BaRhPtGe2 in I-4m2 | r²SCAN | absorption of a small sphere in water (400 to 700 nm): 20 μm²/μm³ | absorption of a small sphere in water (700 to 1350 nm): 7.0 μm²/μm³
Ca1 Ga6 Rh4 in P-6m2, hexagonal | r²SCAN | colour CIELAB (L*): 81 | colour CIELAB (a*): 1 | colour CIELAB (b*): 0.00 | colour CIELAB (C*): 1
Cr2 K1 O8 Sc1 in P-3m1, trigonal | r²SCAN | hole mass (in the ab plane): 1.9 m_e
Ca1 Ga2 Zn5 in Immm, orthorhombic | r²SCAN | energy of formation: -0.24 eV/atom
La1 O9 Ta3 in Pnma, orthorhombic | r²SCAN | calculated least direct gap slope with log volume: -2.07 eV | hydrostatic bulk modulus: 187 GPa
As2 In1 O7 Tl1 in P-1, triclinic | r²SCAN | mean Bader charge (Tl): 0.85 e | mean Bader charge (In): 2.10 e | mean Bader charge (As): 2.83 e | mean Bader charge (O): -1.23 e
Sr3Sc2TeO9 in P-3m1 | r²SCAN | gap slope with pressure: 54.4 meV/GPa | calculated gap slope with log volume: -7.96 eV | calculated least direct gap slope with log volume: -7.86 eV | hydrostatic bulk modulus: 146 GPa
Ru2 Sb1 Te3 in Pm, monoclinic | r²SCAN | electrons per atom (filled shells, Te 5s): 1.8 | band centre from the Fermi level (filled shells, Te 5s): -11.87 eV | electrons per atom (filled shells, Te 5p): 4.0 | band centre from the Fermi level (filled shells, Te 5p): -3.72 eV
Al1 Ni1 in C2/m, monoclinic | r²SCAN | permittivity at 633 nm (ε1): 0.24 | permittivity at 633 nm (ε2): 11
Ag2 Mg3 Sr4 in C2/m, monoclinic | r²SCAN | states at the Fermi level: 0.71 per eV per atom
Cl6 Fr2 Na1 Tm1 in Fm-3m, cubic | r2SCAN+rVV10 | energy of formation: -2.53 eV/atom
B1 La1 O3 in Ama2, orthorhombic | r2SCAN shifted to the HSE06 gap | onset of direct absorption at 1 per μm: 6.49 eV | calculated onset above band gap: 0.58 eV | onset of direct absorption at 10 per μm: 6.96 eV | direct absorption at 589 nm: 0.00 per μm | efficiency of an ideal solar cell 0.5 μm thick by direct absorption: 0.0 %
Ca1 O3 Zr1 in R3c, rhombohedral | r2SCAN shifted to the HSE06 gap | refractive index at 589 nm (across c): 2.01 | refractive index at 589 nm (along c): 1.97; vs lab value: Ca1 O3 Zr1 (orthorhombic perovskite, Pnma): refractive index = 2.05 (at 589 nm, least principal value), refractive index = 2.06 (at 589 nm, greatest principal value)
matlockite-type CaBrF | r2SCAN+rVV10 | calculated band gap: 5.73 eV
Ba2PdUS6 in C2/m | r2SCAN+rVV10 | nearest neighbours (Pd–S): 2.34 Å | nearest neighbours (U–S): 2.48 Å | nearest neighbours (Ba–S): 3.11 Å
Au2 Ta1 V2 in I4/mmm, tetragonal | r²SCAN | quadrupole coupling size (V): 0.981 MHz | highest NQR line (V): 0.210 MHz
CsMg4Sb2As in P4/mmm | r2SCAN+rVV10 | calculated least direct gap: 1.21 eV | calculated band gap with spin-orbit coupling: 1.04 eV
In1 Ir1 Se3 in C2/m, monoclinic | r2SCAN+rVV10 shifted to the HSE06 gap | refractive index at 589 nm (at 18° from c): 2.96 | refractive index at 589 nm (at 39° from a): 4.15 | refractive index at 589 nm (along b): 4.64
C$_{10}$H$_{13}$ClN$_4$O$_3$ in P-1, triclinic | r2SCAN+rVV10 | mean Bader basin volume (C): 7.1 Å³ | mean Bader basin volume (H): 5.3 Å³ | mean Bader basin volume (O): 16.4 Å³ | mean Bader basin volume (N): 11.9 Å³ | mean Bader basin volume (Cl): 32.1 Å³
ordered Sr$_{0.5}$Ca$_{0.5}$Cu in Amm2, orthorhombic | r²SCAN | elastic constant (C44): 23.2 GPa | elastic constant (C55): 21.8 GPa | elastic constant (C66): 18.3 GPa
Sc1 Zn1 Zr4 in C2/c, monoclinic | r²SCAN | states at the Fermi level per eV per atom of its element (Sc 3d): 0.82 | states at the Fermi level per eV per atom of its element (Zr 4d): 1.02 | states at the Fermi level per eV per atom of its element (Zn 3d): 0.020
Co1 Hf1 Rh1 Zr1 in F-43m, cubic | r²SCAN | mean Bader charge (Hf): 1.47 e | mean Bader charge (Zr): 1.50 e | mean Bader charge (Co): -1.01 e | mean Bader charge (Rh): -1.97 e
Al3 Ir1 Pt2 Zr3 in P-62m, hexagonal | r²SCAN (remark: metallic, and in good metals electrons carry most of the heat) | bulk over shear modulus: 3.80 | longitudinal sound speed: 4.79 km/s | transverse sound speed: 2.11 km/s | mean sound speed: 2.39 km/s | Debye temperature: 273 K | minimum lattice thermal conductivity: 0.74 W/(m K)
Cu1 F4 K1 in P2$_1$/c, monoclinic | r2SCAN shifted to the HSE06 gap | onset of direct absorption at 1 per μm: 3.62 eV | calculated onset above band gap: 0.05 eV | onset of direct absorption at 10 per μm: 3.62 eV | direct absorption at 589 nm: 0.00 per μm | efficiency of an ideal solar cell 0.5 μm thick by direct absorption: 0.8 %